DFT results

At the r²SCAN level, layered hexagonal (held flat) GaN with Sr on 8.33% of the cation sites and Ti on 8.33% of the cation sites (stress-free, one quasi-random Ga40Sr4Ti4N48 cell) (remark: the same calculation in HSE06 missed its lab check) shows a calculated band gap (counting any defect levels) of 1.60 eV.
According to GGA-PBEsol, rock-salt GaN doped with 8.33 at.% Yb (cation basis) (fully relaxed Ga44Yb4N48 supercell, one special quasi-random structure) (remark: the same calculation in HSE06 missed its lab check; 4f levels left out) has a calculated band gap (counting any defect levels) of 0.56 eV.